With r2SCAN, we obtain for a vanadium-on-platinum substitution in L12 Fe3Pt (on 1 of 8 sublattice sites) (remark: doubtful) a density of states within about 0.4 eV of the Fermi level of 0.888 states/eV per atom, a spin polarisation near the Fermi level of -68.67 %, a net spin moment of the cell of 70.24 μB and a largest spin moment on one atom of 3.062 μB. Calculations on In substituting for Zr in beta-ZrSi in Cmcm (1 in 12) with PBEsol yield a density of states within about 0.4 eV of the Fermi level of 0.405 states/eV per atom. Calculations on a neutral molybdenum monovacancy in Cr4 Mo1 in I4/m (supercell of 25 atoms) with BEEF-vdW (remark: doubtful: the average over energy may be far from the value at the Fermi level itself, and can even change the other way) yield a density of states within about 0.4 eV of the Fermi level of 0.857 states/eV per atom. Calculations on neutral antisite zirconium on the niobium sublattice (site 1 of 2) in C4 Nb3 Zr1 in R-3m (supercell of 32 atoms) with MS2 yield a density of states within about 0.4 eV of the Fermi level of 0.316 states/eV per atom. Calculations on a neutral gold interstitial in Au2 Ni3 Sn2 in R-3m (supercell of 28 atoms) with HSE06 yield a density of states within about 0.4 eV of the Fermi level of 0.316 states/eV per atom. With HSE06, we obtain for neutral antisite tungsten on the cobalt sublattice in Co1 O6 Sr2 W1 in P2_1/c (supercell of 40 atoms) a density of states within about 0.4 eV of the Fermi level of 0.108 states/eV per atom, a spin polarisation near the Fermi level of -34.32 %, a net spin moment of the cell of 11 μB and a largest spin moment on one atom of 2.667 μB. With HSE06, we obtain for a neutral Hf-on-Te antisite (next to 3 Hf) in HfPtTe4 in P-3m1 (24-atom cell) a density of states within about 0.4 eV of the Fermi level of 0.356 states/eV per atom. With r²SCAN+SOC, we obtain for a bismuth-on-tellurium substitution (site 2 of 3) in ordered TiS0.5Te1.5 in Pm (on 1 of 12 sublattice sites) a density of states within about 0.4 eV of the Fermi level of 0.456 states/eV per atom. Calculations on Ta3NbV2C6 in P3m1 with mBEEF yield a density of states within about 0.4 eV of the Fermi level of 0.397 states/eV per atom. Calculations on In1 La1 O1 in P4/nmm with optPBE-vdW yield a density of states within about 0.4 eV of the Fermi level of 0.450 states/eV per atom. With r²SCAN-L, we obtain for neutral antisite zirconium on the copper sublattice in Cu1 Mg1 Zr4 in P4/mmm (supercell of 24 atoms) a density of states within about 0.4 eV of the Fermi level of 1.028 states/eV per atom. With SCAN, we obtain for LaYPd4Al2 in P-6m2 a density of states within about 0.4 eV of the Fermi level of 0.517 states/eV per atom. With HISS, we obtain for a hydrogen-on-oxygen substitution (next to 2 Cu) in Cu1 O3 Sr2 in Immm (H doping level: 16.7%) a density of states within about 0.4 eV of the Fermi level of 0.147 states/eV per atom. Calculations on a vanadium-on-titanium substitution in Al3 Fe1 Si2 Ti3 in P-62m (V doping level: 5.56%) with MS0 yield a density of states within about 0.4 eV of the Fermi level of 0.662 states/eV per atom. Calculations on a silver-on-copper substitution in Ba1 Cu1 Ni1 O5 Y1 in P4mm (on 1 of 4 sublattice sites) with r²SCAN+rVV10 yield a density of states within about 0.4 eV of the Fermi level of 0.271 states/eV per atom, a spin polarisation near the Fermi level of 50.34 %, a net spin moment of the cell of 3.684 μB and a largest spin moment on one atom of 1.147 μB. With PBEsol, we obtain for La substituting for Y in YMn2PN in Cmcm (1 in 6) (remark: doubtful) a density of states within about 0.4 eV of the Fermi level of 0.763 states/eV per atom. With EV93, we obtain for a gallium-on-aluminum substitution in Al1 Ru3 Sn1 Y1 in P-6m2 (on 1 of 6 sublattice sites) a density of states within about 0.4 eV of the Fermi level of 1.152 states/eV per atom. With r²SCAN+rVV10, we obtain for a copper-on-gold substitution in Au2 Ge2 La1 in I4/mmm (on 1 of 10 sublattice sites) a density of states within about 0.4 eV of the Fermi level of 0.268 states/eV per atom. Calculations on a zinc-on-copper substitution in orthorhombic Cu2GeSe3 (Zn doping level: 10%) with PBEsol yield a density of states within about 0.4 eV of the Fermi level of 0.183 states/eV per atom. Calculations on ordered YCu2Ga0.5Al1.5 in P-4m2 with r²SCAN+rVV10 yield a density of states within about 0.4 eV of the Fermi level of 0.447 states/eV per atom. With r²SCAN+SOC, we obtain for a tin-on-indium substitution in In2 Mg1 Sr8 in Immm (on 1 of 6 sublattice sites) a density of states within about 0.4 eV of the Fermi level of 0.790 states/eV per atom. Calculations on MoRh4 in I4/mmm with HSE06 yield a density of states within about 0.4 eV of the Fermi level of 0.717 states/eV per atom. Calculations on the neutral oxygen interstitial in In1 S1 Ti2 in R3m (supercell of 28 atoms) with TM yield a density of states within about 0.4 eV of the Fermi level of 0.657 states/eV per atom. With SOGGA, we obtain for Al1 Ba2 P1 Pt6 in R-3m a density of states within about 0.4 eV of the Fermi level of 0.386 states/eV per atom. With MS1, we obtain for Pt substituting for Au (5-fold site) in LaAu3In4 in P4/mmm (1 in 12) a density of states within about 0.4 eV of the Fermi level of 0.414 states/eV per atom. With HISS, we obtain for ordered PtSe1.6Te0.4 in P-3m1 a density of states within about 0.4 eV of the Fermi level of 0.187 states/eV per atom. With HSE06, we obtain for IrRu3Cu2 in P-3m1 a density of states within about 0.4 eV of the Fermi level of 0.679 states/eV per atom. Calculations on Nb1 Ti1 Zn2 in P4/mmm with TM yield a density of states within about 0.4 eV of the Fermi level of 0.708 states/eV per atom. With r²SCAN+SOC, we obtain for As2 Sc1 Y2 in P4/mbm a density of states within about 0.4 eV of the Fermi level of 0.682 states/eV per atom. With PBEsol, we obtain for TiPdGe in P-62m (remark: doubtful: the average over energy may be far from the value at the Fermi level itself, and can even change the other way) a density of states within about 0.4 eV of the Fermi level of 0.640 states/eV per atom. With r2SCAN, we obtain for a neutral platinum monovacancy (next to 4 S and 2 Se) in ordered PtSSe0.5Te0.5 in P2/m (supercell of 24 atoms) a density of states within about 0.4 eV of the Fermi level of 0.381 states/eV per atom. Calculations on Au1 C1 Ni3 in Pm-3m with r2SCAN yield a density of states within about 0.4 eV of the Fermi level of 0.797 states/eV per atom, a spin polarisation near the Fermi level of -13.45 % and a largest spin moment on one atom of 0.258 μB.